Calculations on ZnAlON (Pmc21) with r2SCAN with the gap of HSE06, with independent particles yield a n_max at 450 nm of 2.08.

Calculations on magnesium acetylide (No. 136) with r2SCAN with the gap of HSE06, with independent particles yield a n_max at 450 nm of 2.19.

With r2SCAN with the gap of HSE06, with independent particles, we obtain for scandium bromide (No. 167) a n_max at 450 nm of 2.31.

Calculations on TaSbO4 (C2/c) with r2SCAN with the gap of HSE06, with independent particles yield a n_max at 450 nm of 2.57.

Calculations on MgTi2Ta2O10 (No. 136) (gap: G0W0, wavelength: 450, height: 90) with r2SCAN with the gap of G0W0 from r2SCAN, with independent particles yield a n_max at 450 nm of 2.39.

With r2SCAN with the gap of HSE06, with independent particles, we obtain for Bi2MgTiO6 (R3) a n_max at 450 nm of 2.52.